crystal & system & method & remark & result \\
\hline
substrate-free ZrO$_{2}$ film with a thickness of 2 cation layers, cut parallel to the (010) plane of the polar Pca21 crystal & c-axis polarization, 2 H$_{2}$O added to each side of the slab, in-plane cell area 27 Å² & HSE06 on r2SCAN+rVV10 geometries & this method missed its lab check; sensitive to the arrangement of H; the k-mesh can miss a band edge & ionisation potential from the bulk valence band maximum averaged over the two faces 7.81 eV \\
free-standing Hf$_{0.5}$Zr$_{0.5}$O$_{2}$ slab (parent phase: tetragonal P42/nmc, orientation: (112), cation layers: 8) & uncapped, strained +3% along both in-plane axes, Hf and Zr each occupying every other cation plane, face indexed on a 3.6 × 3.6 × 5.2 Å lattice & r2SCAN+rVV10 & the same calculation in HSE06 missed its lab check; it may have no barrier to the lower form; only metastable; the k-mesh can miss a band edge & ionisation potential from the bulk valence band maximum averaged over the two faces 7.00 eV \\
unsupported 6-cation-layer HfO$_{2}$ (010) slab cleaved from the monoclinic P21/c phase & both in-plane lattice parameters strained by -3%, bare faces & HSE06 on r2SCAN+rVV10 geometries & not checked against measurements; the k-mesh can miss a band edge & ionization energy averaged over both surfaces 9.32 eV; electron affinity E$_{vac}$ − E$_{C}$ (avg. of both sides) 3.82 eV; calculated band-gap energy (counting any surface states) 5.50 eV \\